DFT-PBEsol predicts that In4SbAs5 (Imm2, No. 44) (cell parameters taken from In4GaAs5) has a lowest optical phonon at the zone centre (negative if imaginary) of -32.83 cm⁻¹.

PET-OMat-S (machine-learned potential) gives Fe5Co (Cmmm, No. 65) a volume of 12 Å³ per atom.